tetragonal Ca2Pb3Sn3 [P-4m2] (under biaxial strain of +1.5% in the (001) plane) was studied in r2SCAN+rVV10 (remark: doubtful), where its density of states within about 0.2 eV of the Fermi energy equals 0.403 states/eV per atom.
Within PBEsol, L12 AuCu3 [Pm-3m] (+1.6% biaxial strain in (001), no Poisson relaxation) is found to have a density of states within about 0.2 eV of the Fermi energy of 0.294 states/eV per atom, a total energy per atom referenced to zero strain of 6.781 meV per atom and a half-trace of the in-plane stress tensor (compression negative) of 5.128 GPa.
B2 MgLu [Pm-3m] was studied in PBE, where its density of states within about 0.2 eV of the Fermi energy equals 1.102 states/eV per atom and its mean Fermi speed equals 3.876 10⁵ m/s.
trigonal In2Ga2N3Sb [P3m1] was studied in r2SCAN+rVV10, where its density of states within about 0.2 eV of the Fermi energy equals 0.142 states/eV per atom.
orthorhombic Fe2RuPd2Ni3 [Pmm2] was studied in PW91, where its density of states within about 0.2 eV of the Fermi energy equals 0.949 states/eV per atom, its electron spin polarization in an energy window around EF equals -16.10 % and its largest single-site spin moment (m_max) equals 3.092 Bohr magnetons.
CrSi [P213] (+3% biaxial strain in the (001) plane, other dimensions held) was studied in PBE, where its density of states within about 0.2 eV of the Fermi energy equals 1.164 states/eV per atom.
monoclinic In2Au3Sn2 [C2/m] was studied in PBE, where its density of states within about 0.2 eV of the Fermi energy equals 0.456 states/eV per atom.
Within r2SCAN, monoclinic CdSb2 [P2_1/m] (remark: doubtful) is found to have a density of states within about 0.2 eV of the Fermi energy of 0.370 states/eV per atom.